Calculated properties

| Crystal | Case | Theory | Result |
|---|---|---|---|
| gaseous SnH3(NCO)⁻ | doublet, anion of: trihydrido(isocyanato)tin | ωB97X-D3(BJ) | shortest centre–ligand Sn–H bond distance 1.735 Å; maximum Sn–H distance (central atom to ligand) 1.828 Å; Sn-N internuclear distance 2.353 Å; smallest ∠(H–Sn–H) 99 °; largest angle subtended at Sn by two H atoms 104 °; smallest hydrogen–tin–nitrogen angle 92 ° |
| gaseous SnH3F⁻ | doublet, anion of: fluorotrihydridotin | ωB97X-D3(BJ) | shortest centre–ligand Sn–H bond distance 1.747 Å; maximum Sn–H distance (central atom to ligand) 1.852 Å; Sn-F internuclear distance 2.109 Å; smallest fluorine–tin–hydrogen angle 93 °; largest ∠F–Sn–H 163 °; smallest ∠(H–Sn–H) 97 ° |